Crystal	Case	Theory	Remark	Result
amorphous indium-zinc oxide (1:2 In:Zn)	Zn atom (bonded to 4 O; 3.75 Å from the defect) at an O vacancy holding one H (charge +1; as H on metal; the missing O was bonded to 2 In and 1 Zn; nearest metals Zn at 1.8 Å, In at 2.0 Å, In at 2.3 Å, In at 3.2 Å and Zn at 3.5 Å)	HSE06 on r2SCAN geometries	such values missed their lab check; a learned potential made the glass	quadrupole coupling C_Q of ⁶⁷Zn 19.4 MHz
amorphous indium-zinc oxide (1:5 In:Zn)	Zn atom (bonded to 4 O; 3.87 Å from the defect) at an O vacancy (charge +2; the missing O was bonded to 1 In and 3 Zn; nearest metals Zn at 2.2 Å, In at 2.3 Å, Zn at 2.3 Å, Zn at 2.5 Å and Zn at 3.3 Å)	HSE06 on r2SCAN geometries	such values missed their lab check; a learned potential made the glass	quadrupole coupling C_Q of ⁶⁷Zn 24.6 MHz
amorphous Ga-Zn oxide (Ga:Zn = 1:5)	Zn atom (with a share of the trapped electrons; neighbours O at 1.95, 1.99 and 2.04 Å; nearest metal Zn at 2.41 Å; 1.83 Å from the defect) at an O vacancy holding one H (charge -1; as H on metal; the missing O was bonded to 4 Zn; nearest metals Zn at 1.6 Å, Zn at 1.8 Å, Zn at 1.8 Å, Zn at 2.5 Å and Zn at 3.4 Å)	HSE06 on r2SCAN geometries	such values missed their lab check; a learned potential made the glass; metals trap two of the electrons, and in HSE06 such forms are almost never as stable as charge +1	quadrupole coupling C_Q of ⁶⁷Zn 13.3 MHz; field-gradient asymmetry η 0.16
amorphous 3:2:1 indium-gallium-zinc oxide	Zn atom (bonded to 5 O at 1.98 to 2.30 Å), melt-quench model no. 5, without defects	HSE06 on r2SCAN geometries	such values missed their lab check; a learned potential made the glass	quadrupole coupling C_Q of ⁶⁷Zn 18.7 MHz
amorphous gallium-zinc oxide (2:1 Ga:Zn)	Zn atom (bonded to 4 O; 2.49 Å from the defect) at an O vacancy holding two H (charge 0; as two H on metals; the missing O was bonded to 2 Ga and 1 Zn; nearest metals Ga at 1.7 Å, Ga at 1.9 Å, Zn at 2.0 Å, Zn at 3.0 Å and Ga at 3.1 Å)	LAK on r2SCAN geometries	such values missed their lab check; a learned potential made the glass	quadrupole coupling C_Q of ⁶⁷Zn 27.9 MHz
amorphous Ga-Zn oxide (Ga:Zn = 1:1)	Zn atom (bonded to 4 O; 2.44 Å from the defect) at interstitial H (charge +1; as a hydroxyl; nearest metals Ga at 2.4 Å, Zn at 2.4 Å, Ga at 2.7 Å, Ga at 2.7 Å and Zn at 2.9 Å)	LAK on r2SCAN geometries	such values missed their lab check; a learned potential made the glass; includes a lasting rearrangement of the glass; the sign means little, as η is near 1	quadrupole coupling C_Q of ⁶⁷Zn -20.8 MHz
amorphous indium-zinc oxide (1:3 In:Zn)	Zn atom (bonded to 4 O at 1.96 to 2.09 Å), melt-quench model no. 5, without defects	r2SCAN	such values missed their lab check; a learned potential made the glass	quadrupole coupling C_Q of ⁶⁷Zn 18.5 MHz; field-gradient asymmetry η 0.36
amorphous gallium-zinc oxide (1:2 Ga:Zn)	Zn atom (bonded to 4 O at 1.84 to 2.14 Å), melt-quench model no. 7, without defects	r2SCAN	such values missed their lab check; a learned potential made the glass; the sign means little, as η is near 1	quadrupole coupling C_Q of ⁶⁷Zn 26.4 MHz; field-gradient asymmetry η 0.98
amorphous 2:1:3 indium-gallium-zinc oxide	Zn atom (bonded to 4 O; 3.25 Å from the defect) at interstitial H (charge +1; as a hydroxyl; nearest metals In at 2.5 Å, Zn at 2.6 Å, In at 2.6 Å, Zn at 2.7 Å and Zn at 2.8 Å)	HSE06 on r2SCAN geometries	such values missed their lab check; a learned potential made the glass	quadrupole coupling C_Q of ⁶⁷Zn -22.4 MHz
amorphous 5:1:6 indium-gallium-zinc oxide	Zn atom (bonded to 4 O; 3.75 Å from the defect) at an O vacancy with one H 3.2 Å away (charge -1; as H on metal; the missing O was bonded to 1 In, 1 Ga and 1 Zn; the metals nearest to the vacant site are In at 1.7 Å, In at 2.0 Å, In at 2.3 Å, Zn at 2.3 Å and Zn at 3.7 Å)	HSE06 on r2SCAN geometries	such values missed their lab check; a learned potential made the glass; the structure isn't a minimum in HSE06; metals trap two of the electrons, and in HSE06 such forms are almost never as stable as charge +1	quadrupole coupling C_Q of ⁶⁷Zn -15.5 MHz
amorphous 1:1:2 indium-gallium-zinc oxide	Zn atom (bonded to 4 O; 2.85 Å from the defect) at an O vacancy holding two H (charge +2; as one H on metal and a hydroxyl; the missing O was bonded to 1 In, 1 Ga and 2 Zn; nearest metals Zn at 2.0 Å, Zn at 2.0 Å, In at 2.2 Å, Ga at 2.4 Å and Zn at 3.4 Å)	HSE06 on r2SCAN geometries	such values missed their lab check; a learned potential made the glass	quadrupole coupling C_Q of ⁶⁷Zn 31.6 MHz